Computed values

[DFT-HSE06] ZnCdMgSe₃ in Imm2, Ga_Zn, 1 in 5 (remark: doubtful: it includes the strain energy of another functional's geometry): substitutional energy = 1.55 eV
[SCAN+rVV10] Zn₈Hf (110) in I4/mmm, 11.7 Å film (remark: doubtful: it includes the strain energy of another functional's geometry): surface energy γ = 1.35 J/m2
[DFT-PBEsol] Ga₂ZnZr in P4/mmm, neutral Vac_Zr, 32-atom cell, from the pure elements (remark: doubtful): E_f = 2.62 eV
[LAK] Pd3Tl2Se2 in R-3m, S substituting for Se, 1 in 8 (remark: doubtful: it includes the strain energy of another functional's geometry): substitutional energy = -0.15 eV
[HSE06+D3] PtLaI in P3̄m1, 2D sheet, 2 layers: calculated Eg = 1.49 eV
[v2-sregTM] CaAg2Ga2 in I4/mmm, Cd substituting for Ga, 1 in 18: density of states within about 0.4 eV of the Fermi energy = 0.490 states/eV per atom
[DFT-HSE06] GaNi₄Pt₄ in I4/mmm (remark: doubtful: it includes the strain energy of another functional's geometry): enthalpy of formation = -0.40 eV per atom
[DFT-HSE06] LaPdAg2In4 in R-3m, (10-10) surface, 5.4 Å film: calculated Eg = 0.00 eV
[r2SCAN-L] Al₁₂WNb₂Ti in Cmm2, neutral W_Nb (site 2 of 2), 48-atom cell, from the pure elements (remark: doubtful: it includes the strain energy of another functional's geometry): E_f = 1.12 eV
[r2SCAN+SOC] In₃Ti₃Sc (0001) in P6₃/m, 7.0 Å film: density of states within about 0.2 eV of the Fermi energy = 1.425 states/eV per atom
[r2SCAN+SOC] A15 PdV₃, Re_V, 1 in 24: density of states within about 0.4 eV of the Fermi energy = 1.242 states/eV per atom
[SevenNet-l3i5 (machine-learned potential)] La3Pd in Pnma: enthalpy of formation = -0.45 eV per atom
[PET-OMat-S (machine-learned potential)] Zr₃Y₅N₈ in R3̄m, Ta_Zr, 1 in 6: substitutional energy = 1.62 eV
[DFT (LDA)] LaSeF (lanthanum fluoride selenide) in P6₃/mmc, (112̄0) facet, 6.3 Å film (remark: doubtful: it includes the strain energy of another functional's geometry): surface energy γ = 1.07 J/m2
[DFT-PBEsol] cubic BAs in F-43m, Cl substituting for As, 1 in 27: substitutional energy = 3.94 eV
[optPBE-vdW] Ni₃Cu₂Ge₂ (101̄1) in R3̄m, 10.1 Å film: density of states within about 0.2 eV of the Fermi energy = 0.623 states/eV per atom
[DFT-PBEsol] PtCoMnV in P1̄ (remark: doubtful): polycrystalline longitudinal sound velocity = 6.025 km s⁻¹, transverse wave speed cT in a polycrystalline solid = 3.564 km s⁻¹, Debye temperature (elastic) = 511.6 K
[r2SCAN+D3(BJ)-ATM] ScOBr (scandium oxybromide) in Pmmn, 2D sheet, 1 layer: conduction-band effective mass = 1.11 m_0
[DFT-HSE06] LuY₂La₃O₉ in P3m1, N_O (next to 2 La, 1 Lu and 1 Y), 11.1% N: calculated widest gap in the density of states around EF = 2.313 eV, calculated gap between the highest occupied and lowest unoccupied levels = 2.313 eV, total spin moment per cell = 1 Bohr magnetons, largest local magnetic moment (spin contribution) = 0.767 Bohr magnetons
[DFT-HSE06] CdPb₂Te₃ in Immm, neutral Vac_Cd, 30-atom cell, from the pure elements (remark: doubtful: it includes the strain energy of another functional's geometry): E_f = 1.96 eV
[r2SCAN+D3(BJ)] IrLa₆O₁₂ in R3̄, neutral Vac_O (next to 1 Ir), 38-atom cell, from the pure elements: E_f = 3.24 eV
[HSE12] GdCuGa3 in I4mm, (100) surface, 6.1 Å film: calculated Eg = 0.00 eV
[DFT-HSE06] Gd₂O₂Te (gadolinium oxytelluride) in I4/mmm, (101) facet, 3.7 Å film: ionization potential (IP) = 3.83 eV
[SOGGA] CuRh₃Ti₂ (101̄0) in P3̄m1, 11.1 Å film (remark: doubtful: it includes the strain energy of another functional's geometry): surface energy γ = 2.68 J/m2